Computed values

We ran optB88-vdW on CuAuCdSiTe₄ [I4̄, no. 82] and found that its energy of formation is 0.0 eV per atom.
We ran SevenNet-l3i5 (machine-learned potential) on CaMgAl2 [Fm-3m] and found that its energy of formation is -0.1 eV per atom.
We ran PBEsol on NaCaTeI [R3m, no. 160] and found that its energy of formation is -1.5 eV per atom.
When Ca₂LaRuO₆ [P1̄, no. 2] is calculated with MS-B86bl (remark: not the ground state), the energy of formation is -2.3 eV per atom.
We ran HSE06 on Ag₂CdPbSe₂Te₂ [Fmm2, no. 42] and found that its energy of formation is -0.3 eV per atom.
When LiTiPdTl [F4̄3m, no. 216] is calculated with SCAN, the energy of formation is -0.4 eV per atom.
When Sr₂RuCuSi₂ [P4̄m2, no. 115] is calculated with mBEEF (remark: doubtful: it includes the strain energy of another functional's geometry), the energy of formation is -0.4 eV per atom.
When Pd₅In₇ [I4mm, no. 107] is calculated with SevenNet-l3i5 (machine-learned potential), the energy of formation is -0.5 eV per atom.
We ran HSE06+D3(BJ) on CuH2N [P-421m] (remark: doubtful: it relaxed to a cell whose proportions differ from the given one's by over 8%) and found that its energy of formation is 0.1 eV per atom.
We ran vdW-DF2 on LaAgSe₂ [P2/m, no. 10] (remark: doubtful: it includes the strain energy of another functional's geometry) and found that its energy of formation is -1.3 eV per atom.
We ran LDA on Y₂PtGa₃ [Cm, no. 8] (remark: doubtful: it includes the strain energy of another functional's geometry) and found that its energy of formation is -0.9 eV per atom.
We ran WC on Cs₂SeSO₅ [P1, no. 1] (remark: doubtful: it includes the strain energy of another functional's geometry) and found that its energy of formation is -1.5 eV per atom.
We ran RPA@r2SCAN on NiAs-type magnesium selenide and found that its energy of formation is -1.5 eV per atom. Experiment gives MgSe (NaCl type (B1), Fm-3m) a formation enthalpy of -272 kJ/mol (298 K).
When Ni₈AgAu [P2/m, no. 10] is calculated with PBEsol, the energy of formation is 0.2 eV per atom.
When Na₂ScInI₄Br₂ [P1̄, no. 2] is calculated with LDA, the energy of formation is -1.5 eV per atom.
We ran PBEsol on Li₄BaN₂ [I4₁/amd, no. 141] and found that its energy of formation is -0.5 eV per atom.
When CuZnI₃Br [P1, no. 1] is calculated with rVV10, the energy of formation is -0.7 eV per atom.
When Ba₃Mg₂Cu₂P₄ [P3̄m1, no. 164] is calculated with MACE-MPA-0 (machine-learned potential), the energy of formation is -0.8 eV per atom.
When Nb3Ir2NiZnAl2 [Amm2] is calculated with PBEsol, the energy of formation is -0.5 eV per atom.
We ran r2SCAN+SOC on La₂RuPd [Fm3̄m, no. 225] and found that its energy of formation is -0.4 eV per atom.
When PdPt₂TeS₄Se [P1, no. 1] is calculated with SOGGA (remark: doubtful: it includes the strain energy of another functional's geometry), the energy of formation is -0.3 eV per atom.
We ran vdW-DF2 on Ag₂CdSnSe₄ [I4̄2m, no. 121] and found that its energy of formation is -0.3 eV per atom. In the lab, Ag2CdSnSe4 (orthorhombic, Cmc21) shows a formation enthalpy of -300.8 kJ/mol (298 K, EMF).
We ran HSE06 on Ga₄AlPAs₄ [R3m, no. 160] and found that its energy of formation is -0.5 eV per atom.
When BaZn₂Al [R3̄m, no. 166] is calculated with vdW-DF3-opt2, the energy of formation is -0.2 eV per atom.
We ran AM05 on NaC2Se2 [C2/m] and found that its energy of formation is 0.2 eV per atom.
When InGaNSb [P21/m] is calculated with optB86b-vdW (remark: doubtful: it includes the strain energy of another functional's geometry), the energy of formation is 0.1 eV per atom.
We ran HSE06 on La2Rh [P-3m1] and found that its energy of formation is -0.7 eV per atom.
When In₂Al₄N₃As₃ [P3m1, no. 156] is calculated with LDA (remark: doubtful: it includes the strain energy of another functional's geometry), the energy of formation is -0.4 eV per atom.
We ran PET-OMAD-S (machine-learned potential) on BaCdAgGe2 [I-4m2] and found that its energy of formation is -0.4 eV per atom.
We ran HSE06 on W₃MoSi₈ [P4/mmm, no. 123] (remark: doubtful: it includes the strain energy of another functional's geometry) and found that its energy of formation is -0.4 eV per atom.
We ran r2SCAN on Pt₄BP [P4/mmm, no. 123] and found that its energy of formation is -0.3 eV per atom.
When Sn₄ZrS₉Te [P3m1, no. 156] is calculated with HSE06+D3(BJ), the energy of formation is -0.8 eV per atom.